First-principles data

We ran DFT-r2SCAN on LiPt₃Sn₂ [#191] and found that its volumetric mass density is 11.58 g cm⁻³, its ΔE vs. competing phases is 123 meV atom⁻¹, its cohesive energy is 4.72 eV per atom and its DOS(E_F) is 0.25 per eV per atom.
When K₂PdH₅ [#123] is calculated with r2SCAN+rVV10, the net transport spin polarization along the majority-spin direction is 0.0 %, the r.m.s. velocity on the Fermi surface is 7.84 10⁵ m/s, the smallest principal value of the plasma frequency tensor is 1.02 eV, the resistivity–mean free path product is 48.9 10⁻¹⁶ Ω m², the (ρλ)_min (best transport axis) is 20.7 10⁻¹⁶ Ω m² and the ρ_0λ along the worst transport axis is 152.6 10⁻¹⁶ Ω m².